Within MACE-MPA-0 (machine-learned potential), La₄As₃N (space group No. 221) (remark: doubtful: the cell and its end members may not have kept one structure) is found to have a formation energy referenced to the Fm3̄m phases of LaN and LaAs of 241.6 meV atom⁻¹.

La₄AsN₃ (space group No. 221) was studied in MACE-MPA-0 (machine-learned potential) (remark: doubtful: the cell and its end members may not have kept one structure), where its formation energy referenced to the Fm3̄m phases of LaN and LaAs equals 306.3 meV atom⁻¹.